regular Si atom (as a self-trapping site) near the interface of SiO2 on Si(001) (model 4), 2.9 Å from interface 1 in a-SiO2, coordinated by 4 O by r2SCAN (remark: one site in one model; shallow levels aren't counted) -> most stable charge state over the full Si bandgap 0.00 e